First-principles data

FePTi [P6̄2m] / DFT-PBEsol / average DOS within approximately ±0.4 eV of the Fermi level 0.741 states/eV per atom
Co₃GaMg₂ [R3̄m], Rh substituting for Co (Rh_{Co}), 1/12 substitution / DFT-PBEsol / average DOS within approximately ±0.4 eV of the Fermi level 0.891 states/eV per atom / spin polarization near EF -52.85 % / total magnetic moment per cell 13.08 μB / largest single-site spin moment (m_max) 1.277 μB
tetragonal trizinc diphosphide / DFT-PBEsol / calculated width of the largest electronic gap close to EF 0.248 eV / calculated HOMO-LUMO gap 0.248 eV [lab value: band gap 1.5 eV (tetragonal, direct)]
AgCl₆Rb₂Rh, (101̄0) slab, slab thickness of about 12 Å, indexed in the ordered cell, Rb atoms nearest the surface replaced with Cs / HISS / calculated VBM–CBM gap 3.7 eV
ZnWO₄ (zinc tungsten oxide) [P2/c], Fe substituting for Zn (Fe_{Zn}), 1/4 substitution / PBEsol0 / calculated width of the largest electronic gap close to EF 2.897 eV / calculated HOMO-LUMO gap 2.897 eV / total magnetic moment per cell 4 μB / largest single-site spin moment (m_max) 3.596 μB
C₈MoNbZr₆ [C2/m], neutral Zr vacancy (V_{Zr}) (site 2 of 3), 48-atom simulation cell / hybrid DFT (HSE06) / average DOS within approximately ±0.4 eV of the Fermi level 0.226 states/eV per atom
Ag₂BaZn₂ [I4/mmm] / r2SCAN+D3(BJ) / average DOS within approximately ±0.4 eV of the Fermi level 0.466 states/eV per atom
Ba₂PdRh₃Sb₄ [P4̄m2], neutral antisite Sb on the Rh sublattice (Sb_{Rh}) (5-fold site), 30-atom supercell, elemental reference states / PET-MAD-S 1.6 (machine-learned potential) / formation energy 1.5 eV
Ir4CoRu4 [Imm2] / hybrid DFT (HSE06) (remark: doubtful: it includes the strain energy of another functional's geometry) / ΔEf 0.1 eV per atom
GaIn₅Y₆ [Cmmm] / DFT (r2SCAN) / lattice parameter along the a axis 5.275 angstrom / b-axis lattice constant 15.82 angstrom / lattice parameter c 7.437 angstrom / D_calc 6.300 g/cm3 / mean nearest-neighbour (NN) spacing 3.189 angstrom / smallest interatomic separation 3.157 angstrom
As₂Au₃KNa₂ [R3̄m], neutral K vacancy (V_{K}), 32-atom supercell, elemental reference states / r2SCAN+rVV10 / formation energy 2.2 eV
Cu₂Hf(101̄1) surface [P6/mmm], 20.1 Å slab / optB86b-vdW (remark: doubtful: it includes the strain energy of another functional's geometry) / specific surface energy 1.9 J/m²
Ba₂CaZn₁₁ [Immm] / SevenNet-0 (machine-learned potential) / ΔEf -0.2 eV per atom
CdGa₉La₃Zn₂ [F222] / BEEF-vdW / volume per atom 21 Å³/atom
ilmenite lithium metaniobate, Zn substituting for Nb (Zn_{Nb}), x_Zn = 25% / DFT (r2SCAN) / calculated width of the largest electronic gap close to EF 2.455 eV / calculated HOMO-LUMO gap 0.315 eV [lab value: undoped LiNbO3 (R3c): optical gap 3.7 eV (single crystal)]
Al₄Ga₅InP₆Sb₄ [C2] / DFT-PBEsol / volume per atom 24 Å³/atom
Cu2NiO3 [Pmmn], (100) surface, 5.9 Å film / hybrid DFT (HSE06) (remark: not the ground state; doubtful) / conduction band minimum below the vacuum level 4.4 eV
Ag₂F₅Mn [C2/c], Mg substituting for Ag (Mg_{Ag}), 1/8 substitution / hybrid DFT (HSE06) (remark: doubtful: two programs disagree under PBEsol) / substitutional energy -5.5 eV
Fe₄HfZr [F4̄3m], Ru substituting for Fe (Ru_{Fe}), 1/16 substitution / DFT (LDA) (remark: doubtful: it includes the strain energy of another functional's geometry) / substitutional energy 0.1 eV
CdS₂TeZn₂ [P3m1], neutral antisite Zn on the Cd sublattice (Zn_{Cd}), 24-atom supercell, elemental reference states / DFT-PBEsol / formation energy -0.3 eV
Mo₃Nb₂Ti [Cmm2] / HSE03 / calculated VBM–CBM gap 0.0 eV
B₂Ti₃ [P4/mbm], neutral Ti vacancy (V_{Ti}) (12-fold site), 30-site supercell, μ_B at the B-rich limit / AM05 (remark: doubtful: it includes the strain energy of another functional's geometry) / formation energy 1.2 eV
GaIrNi₁₄ [Amm2], neutral antisite Ir on the Ni sublattice (Ir_{Ni}) (site 6 of 7), 48-atom simulation cell / DFT-PBEsol / average DOS within approximately ±0.4 eV of the Fermi level 1.492 states/eV per atom / spin polarization near EF -44.93 % / total magnetic moment per cell 22.23 μB / largest single-site spin moment (m_max) 0.693 μB
HfIrSn(110) surface [F4̄3m], 8.9 Å slab / hybrid DFT (HSE06) / calculated VBM–CBM gap 0.0 eV